Calculated properties

formula; system; functional; remark; result
isolated neutral Os–Bi atom pair; unrestricted formalism, lowest electronic state obtained; scalar-relativistic r²SCAN; spin-contaminated, so the true ground state's may differ; "net number of unpaired spins (0.45 Å apart) 1; net number of unpaired spins (2.2 Å apart) 1; net number of unpaired spins (2.4 Å apart) 1"
isolated neutral H–Y atom pair; unrestricted formalism, lowest electronic state obtained; scalar-relativistic LDA; unlike r2SCAN's; net number of unpaired spins (0.5 Å apart) 0.00
isolated neutral Ne–La atom pair; unrestricted formalism, lowest electronic state obtained; scalar-relativistic ωB97M-V; unlike r2SCAN's; "net number of unpaired spins (0.5 Å apart) 1; net number of unpaired spins (2.8 Å apart) 1; net number of unpaired spins (3 Å apart) 1"
an isolated pair of neutral He and Ar atoms; lowest electronic state found, spin-unrestricted; scalar-relativistic Hartree-Fock; unlike r2SCAN's; "net number of unpaired spins (0.125 Å apart) 2; net number of unpaired spins (0.25 Å apart) 2; net number of unpaired spins (0.9 Å apart) 2"
isolated neutral Rb–Mo atom pair; unrestricted formalism, lowest electronic state obtained; scalar-relativistic r²SCAN; the basis may hold a barely bound electron too tightly; net number of unpaired spins (0.35 Å apart) 1
isolated neutral Br–Xe atom pair; unrestricted formalism, lowest electronic state obtained; scalar-relativistic r²SCAN; -; "net number of unpaired spins (0.3 Å apart) 3; net number of unpaired spins (0.35 Å apart) 1; net number of unpaired spins (0.4 Å apart) 1; net number of unpaired spins (0.45 Å apart) 1; net number of unpaired spins (0.5 Å apart) 7; net number of unpaired spins (0.6 Å apart) 5"
isolated neutral Cr–Sb atom pair; unrestricted formalism, lowest electronic state obtained; scalar-relativistic r²SCAN; -; "net number of unpaired spins (0.35 Å apart) 1; net number of unpaired spins (0.4 Å apart) 1; net number of unpaired spins (0.45 Å apart) 3; net number of unpaired spins (0.5 Å apart) 1; net number of unpaired spins (0.6 Å apart) 1; net number of unpaired spins (0.7 Å apart) 1"
isolated neutral Ga–Tc atom pair; unrestricted formalism, lowest electronic state obtained; scalar-relativistic r²SCAN; -; "net number of unpaired spins (1.3 Å apart) 2; net number of unpaired spins (1.4 Å apart) 2; net number of unpaired spins (1.5 Å apart) 4; net number of unpaired spins (1.6 Å apart) 4; net number of unpaired spins (1.8 Å apart) 4; net number of unpaired spins (2 Å apart) 4"
isolated neutral Mo–Rh atom pair; unrestricted formalism, lowest electronic state obtained; scalar-relativistic CCSD(T); unlike r2SCAN's; net number of unpaired spins (0.45 Å apart) 3
isolated neutral N–Pd atom pair; unrestricted formalism, lowest electronic state obtained; scalar-relativistic Hartree-Fock; unlike r2SCAN's; "net number of unpaired spins (0.6 Å apart) 3; net number of unpaired spins (0.7 Å apart) 3; net number of unpaired spins (0.8 Å apart) 3; net number of unpaired spins (0.9 Å apart) 3; net number of unpaired spins (1 Å apart) 3"
isolated neutral Ne–Cs atom pair; unrestricted formalism, lowest electronic state obtained; scalar-relativistic r²SCAN; -; "net number of unpaired spins (0.2 Å apart) 1; net number of unpaired spins (0.25 Å apart) 1; net number of unpaired spins (0.3 Å apart) 1; net number of unpaired spins (0.4 Å apart) 3; net number of unpaired spins (0.45 Å apart) 3; net number of unpaired spins (0.5 Å apart) 3"
isolated neutral Ar–Rb atom pair; unrestricted formalism, lowest electronic state obtained; scalar-relativistic CCSD(T); unlike r2SCAN's; net number of unpaired spins (1.1 Å apart) 1
isolated neutral He–Ta atom pair; unrestricted formalism, lowest electronic state obtained; scalar-relativistic r²SCAN; -; "net number of unpaired spins (2.4 Å apart) 3; net number of unpaired spins (2.6 Å apart) 3; net number of unpaired spins (2.8 Å apart) 3; net number of unpaired spins (3 Å apart) 3; net number of unpaired spins (3.25 Å apart) 3"
an isolated pair of neutral Zn and Xe atoms; lowest electronic state found, spin-unrestricted; scalar-relativistic ωB97M-V; unlike r2SCAN's; "net number of unpaired spins (0.6 Å apart) 2; net number of unpaired spins (0.7 Å apart) 0.00"
isolated neutral Mg–Tc atom pair; unrestricted formalism, lowest electronic state obtained; scalar-relativistic ωB97M-V; unlike r2SCAN's; "net number of unpaired spins (0.7 Å apart) 3; net number of unpaired spins (1.4 Å apart) 1"
isolated neutral Kr–Hg atom pair; unrestricted formalism, lowest electronic state obtained; scalar-relativistic LDA; unlike r2SCAN's; "net number of unpaired spins (0.45 Å apart) 2; net number of unpaired spins (0.7 Å apart) 0.00"
an isolated pair of neutral Mg and W atoms; lowest electronic state found, spin-unrestricted; scalar-relativistic CCSD(T); unlike r2SCAN's; net number of unpaired spins (1.1 Å apart) 4
isolated neutral Li–Sr atom pair; unrestricted formalism, lowest electronic state obtained; scalar-relativistic Hartree-Fock; unlike r2SCAN's; net number of unpaired spins (1.6 Å apart) 1
isolated neutral B–In atom pair; unrestricted formalism, lowest electronic state obtained; scalar-relativistic r²SCAN; -; "net number of unpaired spins (0.125 Å apart) 0.00; net number of unpaired spins (0.15 Å apart) 0.00; net number of unpaired spins (0.2 Å apart) 2; net number of unpaired spins (0.25 Å apart) 2; net number of unpaired spins (0.3 Å apart) 2; net number of unpaired spins (0.35 Å apart) 2"
isolated neutral Ag–I atom pair; unrestricted formalism, lowest electronic state obtained; scalar-relativistic ωB97M-V; unlike r2SCAN's; net number of unpaired spins (0.7 Å apart) 2
isolated neutral Ar–Zn atom pair; unrestricted formalism, lowest electronic state obtained; scalar-relativistic r²SCAN; -; "net number of unpaired spins (1.8 Å apart) 0.00; net number of unpaired spins (2 Å apart) 0.00; net number of unpaired spins (2.2 Å apart) 0.00; net number of unpaired spins (2.4 Å apart) 0.00; net number of unpaired spins (2.6 Å apart) 0.00; net number of unpaired spins (2.8 Å apart) 0.00"
isolated neutral Zr–Rh atom pair; unrestricted formalism, lowest electronic state obtained; scalar-relativistic LDA; unlike r2SCAN's; net number of unpaired spins (0.5 Å apart) 1
isolated neutral Zr–Tl atom pair; unrestricted formalism, lowest electronic state obtained; scalar-relativistic LDA; unlike r2SCAN's; "net number of unpaired spins (0.4 Å apart) 1; net number of unpaired spins (1.3 Å apart) 3; net number of unpaired spins (1.5 Å apart) 3; net number of unpaired spins (1.8 Å apart) 1; net number of unpaired spins (2 Å apart) 1; net number of unpaired spins (2.2 Å apart) 1"
isolated neutral Si–Bi atom pair; unrestricted formalism, lowest electronic state obtained; scalar-relativistic r²SCAN; -; "net number of unpaired spins (2 Å apart) 1; net number of unpaired spins (2.2 Å apart) 1"